When the recoil ejection of Zr from the surface of ZrO2(-111) (monoclinic), bare then modified, O ⟶ 2 F at 3.0 nm⁻² (Zr kicked along the outward surface normal with 20.15 eV, bonded by 4 Zr-O and 3 Zr-F bonds, 1.76 Å beneath the topmost atom, 1.33 nm² supercell, T = 0 K, single trajectory) is calculated with r2SCAN molecular dynamics, the angle of its flight from the normal (as the ZrF2O comes clear) is 59 degrees, the kinetic energy of its lateral motion (as the ZrF2O comes clear) is 1.49 eV, the kinetic energy of its rotation and vibration (as the ZrF2O comes clear) is 2.49 eV, the kinetic energy of the slab (as the ZrF2O comes clear) is 3.48 eV and the largest displacement in the slab (as the ZrF2O comes clear) is 1.71 Å.
We ran B3LYP-D4/C-PCM on the aqueous cleavage of the Ge-Si bond of Ge(OH)3-SiH3 (a cluster model of SiGe) by HF with H3O⁺ (3 further explicit waters, etchant at 1 mol/L, its parts already together, associative path) (remark: this method missed its lab check; ωB97M-V's barriers for Ge and SiGe are far above those from measured etch rates) and found that its Gibbs energy rise at 25 °C (between the two points that set ωB97M-V's barrier) is 209.3 kJ/mol.
We ran r2SCAN ΔSCF on r2SCAN+rVV10 geometries on a C atom (bonded to 2 H and 2 C; 2.7 Å above the adsorbate-free surface's top heavy atom) of intact adsorbed Ru(EtCp)2 on bare cubic TaN(100), distorted (coverage 0.65 per nm²) (remark: not checked against measurements; the thin slab distorts; the surface is metastable, as it has a lower form; a lower magnetic state wasn't used; partly dissociated, with a bond stretched by over 18%; the slab is probably too thin, so it may be 0.4 eV off; a bond of the surface opens) and found that its core-level C 1s binding-energy shift (relative to C bonded to 2 H and 2 C in gaseous Ru(EtCp)2, after adding the adsorbate-free surface's work function) is -1.50 eV, its initial-state part of the C 1s shift (relative to C bonded to 2 H and 2 C in gaseous Ru(EtCp)2, after adding the adsorbate-free surface's work function) is 0.63 eV and its final-state (screening) part of the C 1s shift (relative to C bonded to 2 H and 2 C in gaseous Ru(EtCp)2, after adding the adsorbate-free surface's work function) is -2.13 eV.
When one impact of a neutral 50 eV Ar atom on hydroxylated (-111) surface of monoclinic HfO2, with 2.3 terminal and 2.3 bridging OH per nm², after 3.1 OH per nm² have been exchanged for Cl (normal incidence (θ = 0°), target point 0.1 Å from the highest Hf atom, passing 1.87 Å from O at top level and 0.10 Å from Hf 1.0 Å beneath the top, slab held at 0 K, depth below the uppermost host atom (negative values above it)) is calculated with r2SCAN molecular dynamics (remark: the pseudopotentials make the closest collision's repulsion too high; the total energy wasn't well conserved; one trajectory, not a mean), the kinetic energy of the projectile (at 0.8 fs) is 50.02 eV, the kinetic energy of the projectile (at 5 fs) is 49.99 eV, the kinetic energy of the projectile (at 9.2 fs) is 49.73 eV, the kinetic energy of the projectile (at 13.4 fs) is 48.82 eV, the kinetic energy of the projectile (at 17.7 fs) is 44.87 eV and the kinetic energy of the projectile (at 23.6 fs) is 6.09 eV.
When a regular Si-Si bond with an added Cl atom near the nitrided SiO2/Si(001) interface (1.2 Å from interface 1 on the Si side) is calculated with DFT-r2SCAN (remark: one site in one model; not checked against measurements), the passivation reaction energy (negative if exothermic) exchanging atoms with Cl2 molecules (Fermi level at mid-gap of Si) is -0.66 eV and the passivation reaction energy (negative if exothermic) from HCl, releasing 1/2 H2 (Fermi level at mid-gap of Si) is 0.31 eV.
When TiO2-ended tetragonal SrTiO3(001) after HF adsorption at 0.8 per nm² on the bare surface (A = 1.21 nm² per surface cell) is calculated with r2SCAN+rVV10, the mean Bader charge before the modification (surface O bonded to 1 H of the added atoms) is -1.25 e, the mean Bader charge after the modification (surface O bonded to 1 H of the added atoms) is -1.30 e, the mean length of the intact back bonds to Sr, Ti before the modification (surface O bonded to 1 H of the added atoms) is 2.309 Å and the mean length of the intact back bonds to Sr, Ti after the modification (surface O bonded to 1 H of the added atoms) is 2.610 Å.
When an O vacancy holding one H (charge +1) in amorphous-phase Ga2O3 is calculated with DFT-r2SCAN (remark: not checked against measurements; a learned potential made the glass; with the core hole its sign may differ; some sites include a lasting rearrangement of the glass), the scatter (1σ) of the initial-state O 1s binding-energy shift (among 24 sites, each averaged over the O within 4 Å of the defect, relative to the same atoms without it) is 0.10 eV.
When layered-hexagonal Al0.75Sc0.25N (constrained flat) with O at a 6.25% anion-site fraction and cation vacancies at a 2.08% cation-site fraction for charge balance (film constrained in plane to the (0001) net of the wurtzite phase, equibiaxial strain -2%, alloy modeled by one Al35Sc12N45O3 SQS) is calculated with DFT-PBEsol (remark: not checked against measurements), the lattice constant a is 3.163 Å and the lattice constant c is 4.554 Å.
We ran r2SCAN+rVV10//rev-vdW-DF2 on Al(CH3)3_ad → Al(CH3)2_ad + CH3_ad on Br-precovered Al3Ta(110) (Al-term., 7.2 Br_ad/nm²) (lateral cell area: 1.4 nm²) (remark: the same calculation in rev-vdW-DF2 missed its lab check on clean surfaces' barriers; the surface itself rearranges; the layer rearranges into a lower form than its reference; the layer has a lower arrangement that the search missed; counts from the reactant's rearranged layer; may include a further rebuilding of the surface) and found that its activation barrier from the adsorbed reactant is 0.56 eV.
We ran RPBE on diffusion of the pair of substitutional Ti and a vacancy on Si sites along the (114)[1-10] symmetric tilt grain boundary in C11b WSi2 (remark: not checked against measurements) and found that its migration barrier (along [1-10]) is 2.11 eV, its migration barrier (along [22-1]) is 4.05 eV, its migration barrier in the easiest direction minus the bulk's is 0.93 eV and its migration barrier in the easiest direction minus the bulk's, plus the segregation energy is -1.63 eV.
We ran PBEsol on r2SCAN+rVV10 geometries on a slab model of the monoclinic ZrO2 (-111) surface (P21/c, free-standing, 6 cation layers) (unpassivated slab, 1 Ce in place of Zr per 44 Å² in-plane cell, dopants in the second cation plane from the surface) (remark: the same calculation in r2SCAN+rVV10 missed its lab check) and found that its segregation energy from the film's middle (negative if favorable) is -0.035 eV per Ce.
We ran DFT-HSE06 on the B_{N} defect in cubic BN (F-43m) (total magnetic moment 2 μB for q = 0 and 1 μB for q = -1) (remark: the spin is unsure; such energies were too low in their lab check) and found that its vertical emission energy if radiative (electron capture at charge 0) is 2.46 eV, its vertical photoionization energy (electron release from charge -1) is 3.98 eV, its vertical emission energy if radiative (hole capture at charge -1) is 1.81 eV and its vertical photoionization energy (hole release from charge 0) is 3.33 eV.
When Mg on Al's site next to Mg on Al's site in wurtzite AlN (P63mc) (charge 0, spin 1, about Cs symmetry, nucleus: Mg with 4 N at 1.97 to 2.29 Å, part of the defect, 2.02 Å from the atom with the most spin) is calculated with PBEsol on HSE06 geometries, the quadrupole coupling eQVzz/h of ²⁵Mg is 17.0 MHz and the net spin on the atom (in its Voronoi cell) is 0.029 electrons.
When an antiparallel bilayer of GaSe-type AlSe on HfSe2 midway between AbC AccA and AbC BaaB stacking (atomic planes listed from the bottom, A/B/C for anions, layers strained to share one in-plane unit cell) is calculated with r2SCAN+rVV10 (remark: not checked against measurements), the energy relative to AbC AccA stacking is 18.30 meV per unit cell, the interlayer spacing between the facing atomic planes is 3.378 Å and the electrostatic potential step (vacuum above minus below) is 61.5 mV.
When the ligand-exchange pathway from Zr(CH3)F3 + Al(CH3)3 to Zr(CH3)2F2 + Al(CH3)2F in the gas phase is calculated with ωB97X-D3(BJ), the reaction entropy at 298 K and 1 bar is 22.4 J/(mol K) and the zero-point contribution to the reaction enthalpy is -2.3 kJ/mol.
We ran r2SCAN+rVV10 on a single Ta adatom on Ir(100) (remark: this method missed its lab check on barriers) and found that its hopping diffusion barrier in the easiest direction is 1.592 eV and its barrier for exchange with a surface atom is 1.286 eV.
We ran LAK + Landauer transport on C at the Σ9 (114)[1-10] symmetric tilt grain boundary in fcc Rh (interstitial, 0.82 solute atoms per nm²) (remark: the same calculation in r2SCAN missed its lab check on pure metals' clean boundaries; may not be converged) and found that its specific resistance added to the clean boundary's is 0.025 fΩ m², its specific resistance is 0.424 fΩ m², its mean electron reflection probability is 50.4 % and its Landauer conductance per area is 1.187 ×10¹⁵ S/m².
We ran LAK with a full core hole on r2SCAN geometries on an O atom (neighbours Ga at 1.86 Å (which has 5 O), Zn at 1.93 Å (4 O), Zn at 1.95 Å (5 O); 3.22 Å from the defect) at an O vacancy (charge +2; the missing O was bonded to 1 Ga and 3 Zn; nearest metals Ga at 2.5 Å, Zn at 2.6 Å, Zn at 2.7 Å, Zn at 2.8 Å and Ga at 3.6 Å) in a-Ga-Zn-O (cation ratio Ga:Zn = 1:1) (broadened by 1 eV, energy scale aligned to the experimental peak of ZnO) (remark: not checked against measurements; a learned potential made the glass; includes a lasting rearrangement of the glass) and found that its peak cross-section of the O K-edge absorption (1st of 3 peaks) is 1.10 Mb, its peak cross-section of the O K-edge absorption (2nd of 3 peaks) is 0.90 Mb and its peak cross-section of the O K-edge absorption (3rd of 3 peaks) is 0.47 Mb.
We ran r2SCAN+rVV10 on a single Ni adatom on W(110), with half a layer of O in threefold hollows (2×1) (unreacted with the surface) (remark: this method missed its lab check) and found that its binding energy against the free atom (positive if bound) is 3.88 eV.
We ran HISS on substitutional Sb on a threefold-coordinated C site with three Si neighbors near the 4H-SiC/SiO2 interface (polar faces) (1.0 Å deep in 4H-SiC, interface 2, C-face (000-1) 4H-SiC/SiO2) (remark: one site in one model; its depth differs with its charge; not checked against measurements) and found that its passivation reaction energy (negative if exothermic) exchanging atoms with rhombohedral Sb and graphite (Fermi level at mid-gap of 4H-SiC) is 1.76 eV.
We ran LAK on r2SCAN geometries on hafnium-doped InP (F-43m) with a dopant concentration of 6.1×10²⁰ atoms/cm³ (3.12% of the indium replaced) (neutral dopants in a periodic supercell, lattice constants fixed at the undoped r2SCAN+rVV10 values, without SOC) (remark: not checked against measurements; dopant states pin the Fermi level, so the carrier count is an estimate) and found that its Fermi level above the conduction band edge (undoped host with as many electrons in rigid bands) is 0.202 eV and its density of states at the Fermi level (undoped host with as many electrons in rigid bands) is 1.7e+20 per eV per cm³.
When oxygen vacancy (V_O) in the vicinity of the Si2N2O/Si(001) interface (1.9 Å deep in the a-Si2N2O layer measured from interface 1, bonded to 2 Si) is calculated with DFT-HSE06 (remark: one site in one model; this method missed its lab check), the isotropic Si-29 hyperfine coupling of the atom with the most spin (charge state +1) is -898.9 MHz.
We ran r2SCAN on HSE06 geometries on a Re atom occupying a Sn lattice site in rutile SnO2 (P4_2/mnm) (charge +2, spin 1/2, about D2h symmetry, nucleus: O with 1 Re at 1.90 Å and 2 Sn at 2.21 Å, 1.9 Å from the atom with the most spin, mean of 2 alike) (remark: in a test radical the isotropic part was over 25% off the all-electron value) and found that its isotropic ¹⁷O hyperfine coupling a is 1.03 MHz and its axial ¹⁷O hyperfine coupling b (A∥ = a + 2b) is 1.92 MHz.
When an ordered monolayer of the thiol C6HF5S (R-SH → RS* + ½ H2, R = pentafluorophenyl) on pristine TiN(100) (grafting density 3.2 molecules/nm², 2 per simulation cell) is calculated with r2SCAN+rVV10 on rev-vdW-DF2 geometries (remark: this kind of calculation missed its lab check; such changes were mostly too negative), the change in work function on coating is 2.38 eV.